Calculated properties

zinc-blende InP in F-43m, Sn substituting for P (SnP) by r2SCAN+rVV10 (remark: this charge state isn't settled) → distance from the Sn atom to its nearest neighbour, In (charge +1) 2.70 Å, displacement of the Sn atom from the lattice site (charge +1) 0.03 Å